DFT results

| Compound | Symmetry | Theory | Electron effective mass [m0] |
|---|---|---|---|
| C$_{24}$H$_{28}$Ni$_2$ | P-1, #2 | r²SCAN+rVV10 | 2.40 |
| Si$_3$PH$_9$ | P2$_1$/c, #14 | r²SCAN+rVV10 | 1.50 |
| UBaCl$_6$ | R-3, #148 | r²SCAN+U | 37.00 |
| wurtzite-stannite MgCu$_2$SiSe$_4$ | - | r2SCAN meta-GGA | 0.19 |